compound & symmetry & functional & result \\
\hline
Rh$_{2}$Cs$_{3}$O$_{4}$ & Cmcm & r²SCAN & magnetic polarization J 0.18 T \\
CeKCs$_{2}$Cl$_{6}$ & Fm-3m & HSE & maximum absolute site-projected moment within Ce spheres 0.98 Bohr magnetons \\
AlGaPt$_{4}$ & Cmcm & r²SCAN & mean Pt Bader volume 18.5 Å^3; mean Ga Bader volume 10.5 Å^3; mean Al Bader volume 5.0 Å^3 \\
NaMo$_{3}$O$_{16}$P$_{3}$ & P-1 & r²SCAN+U & mean net atomic charge of Na from Bader analysis 0.91 e; mean net atomic charge of Mo from Bader analysis 2.75 e; mean net atomic charge of P from Bader analysis 3.90 e; mean net atomic charge of O from Bader analysis -1.30 e \\
CaPt2Al3 & C2/m & r²SCAN & unscreened plasma energy of the conduction electrons 3.99 eV; smallest eigenvalue of the unscreened plasma frequency tensor 3.04 eV; energy of the lowest plasmon mode 14.90 eV; localised surface plasmon Q factor (−ε$_{1}$/ε$_{2}$) for 633 nm light 0.92; solar energy absorption of an opaque layer 33 %; visible light transmittance of a 10 nm film 37 % \\
IrAgK$_{2}$Cl$_{6}$ & R-3 & r²SCAN+rVV10 & valence-band separation E$_{v1}$ − E$_{v2}$ 0.07 eV \\
ZnTiWP$_{3}$O$_{12}$ & R3c & r²SCAN+U & Zn 3d electron count per atom (filled states) 10; occupied Zn 3d band center relative to the valence band maximum -7.25 eV; Ti 3d electron count per atom (filled states) 1.9; occupied Ti 3d band center relative to the valence band maximum -6.36 eV; W 5d electron count per atom (filled states) 3.9; occupied W 5d band center relative to the valence band maximum -3.19 eV \\
Zn$_{2}$MgCs$_{3}$F$_{9}$ & P-3m1 & r²SCAN & valence-band separation E$_{v1}$ − E$_{v2}$ 0.00 eV \\
Pt$_{2}$CeCaAs$_{2}$ & P-3m1 & r²SCAN & magnetic polarization J 0.072 T; spin polarization P at the Fermi energy 74 % \\
CsKPbO3 & Cmcm & r²SCAN & n-type DOS effective mass 0.52 m_e; effective conduction band density of states (300 K) 9.4e+18 cm⁻³; energy separation to the next conduction band 1.90 eV; effective mass of holes 2.6 m_e; density of states effective mass of holes 8.8 m_e; effective density of states for holes at room temperature 6.5e+20 cm⁻³ \\
BeLiP & P4/nmm & HSE & calculated minimum vertical gap between the valence and conduction bands 2.23 eV; bandgap calculated with spin–orbit coupling (SOC) 1.75 eV \\
ZnRuSc & I4mm & r²SCAN & unscreened plasma energy of the conduction electrons 3.70 eV; smallest eigenvalue of the unscreened plasma frequency tensor 2.67 eV; energy of the lowest plasmon mode 14.50 eV; interband threshold energy E$_{ib}$ 0.47 eV; solar energy absorption of an opaque layer 51 %; visible light transmittance of a 10 nm film 27 % \\